Formula, Symmetry, System, Functional, Remark, Result
"indium gallium oxide (amorphous, 1 In per 5 Ga)", -, "O atom (neighbours Ga at 1.93 Å (which has 4 O), Ga at 1.96 Å (4 O), Ga at 2.00 Å (5 O); 1.98 Å from the defect) at an O vacancy (charge +2; the missing O was bonded to 3 Ga; nearest metals Ga at 1.8 Å, Ga at 2.0 Å, Ga at 2.3 Å, Ga at 2.5 Å and Ga at 3.2 Å), broadening of 1 eV, energy axis shifted so the ZnO peak matches experiment", LAK with a full core hole on r²SCAN geometries, such values missed their lab check; a learned potential made the glass; includes a lasting rearrangement of the glass, oxygen K-edge XAS onset (0.25 Mb cross-section threshold) 532.53 eV; centre of gravity of the oxygen K-edge X-ray absorption spectrum over 528–548 eV 538.37 eV; photon energy of the 1st of 2 absorption maxima at the oxygen K edge 534.0 eV; energy position of oxygen K-edge XANES peak 2 of 2 538.1 eV
Ag migration in bulk Ru, -, -, PBEsol, the same calculation in r2SCAN missed its lab check, "relative energy of substitutional Ag, referenced to the most stable Ag state there 0.00 eV; relative stability of the Ag_Ru–V_Ru pair (energy above the most stable Ag state there) 2.66 eV"
α-cristobalite SiO2(101) with 4.9 single silanols per nm², -, "N atom (in C8H21N2Sn; bonded to 2 C and Sn; accepting an H bond from O; one of 2 alike) of the adsorbed product of the step O-H* + Sn(tBu)(NMe2)3 → O-Sn(tBu)(NMe2)2* + HNMe2, coverage 0.61 per nm²", r²SCAN on r²SCAN+rVV10 geometries, the product may have lower forms, "Bader charge on N in the ground state -1.24 e; Q_Bader of N (final state, incl. core-hole charge) -1.17 e; increase in the adsorbate's Bader electron population with the core hole (an overestimate of the charge transfer) 0.13; range of initial-state N 1s core-level shifts among like atoms (max − min) 0.24 eV"
short-circuited RuAl(110)/Hf0.5Zr0.5O2(001)/RuAl(110) capacitor with a ferroelectric Pca2_1 film, -, "8 cation planes thick, ordered alloy, CsCl-type RuAl strained to fit the film, abrupt single-domain model, polarization counted from cubic fluorite, with 1 O added for each outermost cation at its top interface, at the top electrode", RPBE on r²SCAN+rVV10 geometries, the same calculation in r2SCAN+rVV10 missed its lab check; an electrode reconstructed; includes any change in the interface's bonding, Φn(P away from electrode) − Φn(P toward electrode) 0.11 eV
Ni2Si, Pnma, interstitial O next to a vacancy of Si, r2SCAN, -, "relaxation volume V_rel calculated with a supercell of 192 lattice sites 2.2 Å^3; separation between the defect atom and its nearest Si neighbour 1.69 Å; separation between the O defect and the vacancy center 1.66 Å; Q_Bader(O), defect atom -1.40 e"
"amorphous mixed oxide of indium, gallium and zinc in the atomic proportions 1:3:2", -, "Zn atom (bonded to 4 O; 3.41 Å from the defect) at interstitial H (charge -1; as H on metal; nearest metals In at 1.9 Å, Ga at 1.9 Å, Zn at 2.0 Å, Ga at 3.1 Å and Ga at 3.3 Å)", r2SCAN, such values missed their lab check; a learned potential made the glass; usually not the lowest form at this charge, ⁶⁷Zn quadrupolar coupling constant C_Q 25.2 MHz; quadrupolar asymmetry 0.67
HfO4Zr, "Pc, No. 7", "complex formed by an Y-on-Hf substitution and an Y-on-Zr substitution (YHf–YZr), polar orthorhombic phase, Hf and Zr in alternate (001) planes, charge -1, spin 1/2, about C1 symmetry, nucleus: Zr with 7 O at 1.98 to 2.26 Å, 3.09 Å from the atom with the most spin", r²SCAN on HSE06 geometries, this charge is never the stable one, quadrupolar coupling constant of ⁹¹Zr 26.1 MHz; atomic spin population (Voronoi partitioning) -0.006 electrons
clean Si0.25Ge0.75(001) (2 × 1), -, "band of the Si-P stretch of PH2 bonded to Si (mixed with the motion of the slab's own bonds; one mode per cell) at the reacting site after the step PH3(g) → PH2* + H* (at the two atoms of one dimer (bare Si and bare Si)), simulation cell of 2.5 nm²", PBEsol, "not checked against measurements; the product may have lower forms; rough, from few k-points", IR band intensity per simulation cell (sum over both field directions parallel to the surface) 5.9 km/mol
"Na-In codoped zincblende ZnO with 8.33% and 8.33% of the cations replaced, respectively", -, "relaxed lattice parameters and positions (zero stress), one Zn40Na4In4O48 SQS, no configurational averaging", HSE06 on r²SCAN+rVV10 geometries, this method missed its lab check, theoretical electronic band gap (counting any defect levels) 1.93 eV
an extra Ni atom in porous organosilicate glass (SiCOH) with two methyl groups to three Si, -, Fermi level at mid-gap, r²SCAN+rVV10 on r²SCAN geometries, not checked against measurements; the glass is a bond-switching model; a higher charge may be more stable, energetically favoured charge state 1 e
RhSi, "Pnma, No. 62", "randomly placed Rh atoms on Si sites, 24% of Si sites, equivalent to 12.0 per 100 total lattice sites", r²SCAN on PBEsol geometries, "the lattice partly rebuilt itself on relaxing; a cell changed shape, which a film might not allow; not fully relaxed", density of states at the Fermi level 0.55 states/(eV atom)
3C-SiC, F-43m, "Al on Si's site next to C on Si's site, 3C polytype, charge 0, spin 1/2, about Cs symmetry, nucleus: C with 4 C at 1.59 to 1.69 Å, part of the defect, 1.59 Å from the atom with the most spin", r²SCAN on HSE06 geometries, -, atomic spin population (Voronoi partitioning) -0.004 electrons
amorphous In-Ga-Zn oxide (In:Ga:Zn = 3:2:1), -, "O atom (bonded to 1 In, 1 Ga and 2 Zn at 1.87 to 2.16 Å), defect-free, quenched sample 4", r2SCAN, such values missed their lab check; a learned potential made the glass, electric quadrupole coupling constant C_Q of the O-17 nucleus 2.59 MHz; quadrupolar asymmetry 0.74
wurtzite OZn, -, "complex formed by an In-on-Zn substitution and interstitial H (In_Zn–H_i), μ_tot(q = +1) = 1 μB, μ_tot(q = 0) = 0 μB, q = +1 in a metastable atomic configuration", r2SCAN, one charge is never the lowest (negative U); the pair isn't bound at some charges; this method missed its lab check, (0/+1) donor level above the valence band 0.44 eV; (0/+1) donor level below the conduction band 0.82 eV
non-crystalline Ga2O3, -, "O atom (neighbours Ga at 1.81 Å (which has 4 O), Ga at 1.87 Å (5 O), Ga at 2.01 Å (5 O); 2.74 Å from the defect) at an O vacancy with one H 2.1 Å away (charge 0; as H on metal; the missing O was bonded to 2 Ga; the metals nearest to the vacant site are Ga at 1.2 Å, Ga at 2.2 Å, Ga at 3.2 Å, Ga at 3.5 Å and Ga at 3.5 Å)", LAK on r²SCAN geometries, a learned potential made the glass; this form is never the stable one in HSE06, local s spin magnetization inside the PAW sphere 0.004 electrons; p-projected spin density integrated over the atomic PAW sphere 0.033 electrons
gaseous BH2(PH3), -, name: dihydrido(phosphine)boron, binary-encounter-Bethe (BEB) theory on Hartree-Fock orbitals with an ωB97M-V threshold, this method missed its lab check, peak total electron-impact ionisation cross-section 7.78 Å²